- methyl-terminated amorphous SiO₂ with residual OH (2.8 Si-CH₃ and 1.4 OH per nm²), a model of SiOCH, NH3 adsorbed on a full inhibitor layer of bis(dimethylamino)dimethylsilane (bound by SiMe2(NMe2)2 + H* → SiC4H12N* + C2H7N; 0.7 per nm²), A = 1.45 nm² per cell: optB88-vdW//r²SCAN+rVV10 (remark: r2SCAN+rVV10 missed its lab check on layers' densities and losses; one patch of a glass that a learned potential made; the slab may have a lower form) adsorption energy for molecular (undissociated) adsorption, negative if favourable -0.42 eV
- bare (110) face of tungsten, bis(cyclopentadienyl)dihydridomolybdenum adsorbed on a full inhibitor layer of (dimethylamino)trimethylsilane (bound by SiMe3(NMe2) → SiC5H14N* + ½ H2; 2.0 per nm²), less one molecule per cell,, A = 1.48 nm² per cell: r²SCAN+rVV10 (remark: not checked against measurements) adsorption energy for molecular (undissociated) adsorption, negative if favourable -4.41 eV